DFT results

| Compound | Symmetry | Case | Functional | Result |
|---|---|---|---|---|
| tetragonal GeNiPd | P4/nmm | +0.5% [110] uniaxial strain | DFT (PBEsol) | mean density of states in a window of roughly ±0.2 eV centred on E_F 0.167 states/eV per atom; strain energy per atom 0.221 meV/atom; σ_uniaxial (tensile > 0) 1.069 GPa |
| LaSe2 | Immm | - | r2SCAN meta-GGA | average volume per atom 29.8 Å^3/atom |